First-principles data

Calculations on the aqueous cleavage of the Zn-O bond of Zn(OH)(H2O)2-OSn(OH)3 (a cluster model of an oxide of In, Ga, Zn or Sn, such as IGZO or ITO) by HF with H3O⁺ (3 further explicit waters, etchant at 1 mol/L, its parts already together, a path on which the metal first binds the new group) with ωB97M-V/SMD//B3LYP-D4 (remark: this method missed its lab check; the change with temperature is unreliable; the metal has fewer neighbors than in many solids, so may react far more easily than its film; the metal may hold too few waters; ωB97M-V's barriers on metals are below measured ones; forms with a further bridge, which can be much lower, were left out) yield a Gibbs energy of activation at 80 °C taken as the largest increase from the reactants or any preceding minimum of 46.2 kJ/mol and a log10(k_Eyring/s⁻¹) per bond at 80 °C with 1 mol/L pre-associated etchant of 6.0.

With ωB97M-V/SMD//B3LYP-D4, we obtain for acidic hydrolytic cleavage of the Ti-O bond joining Ti(OH)3 and OSi(OH)3 by H3O⁺ in aqueous solution, as a cluster model of titanium silicate (hydrolysis reaction, 3 additional explicit waters, etchant concentration 1 mol/L) (remark: this method missed its lab check; the change with temperature is unreliable; the metal has fewer neighbors than in many solids, so may react far more easily than its film; the metal may hold too few waters; ωB97M-V's barriers on metals are below measured ones; forms with a further bridge, which can be much lower, were left out) a Gibbs energy of activation at 80 °C taken as the largest increase from the reactants or any preceding minimum of 37.9 kJ/mol, a log10 of the Eyring rate constant per bond (s⁻¹) at 80 °C and 1 M etchant of 7.3, a Gibbs energy of activation at 160 °C taken as the largest increase from the reactants or any preceding minimum of 55.6 kJ/mol and a log10 of the Eyring rate constant per bond (s⁻¹) at 160 °C and 1 M etchant of 6.3.